Computed values

| Crystal | Space group | Case | Functional | Remark | net magnetic moment μ [μ_B/atom] |
|---|---|---|---|---|---|
| YCr2AlO6 | No. 146 | R3 atomic arrangement with 12% mixed pairs | HSE06 | not the ground state | 0.6 |
| MnIr2Ge | No. 225 | same cell size and shape as ZnIr2Ge | r²SCAN | - | 1.3 |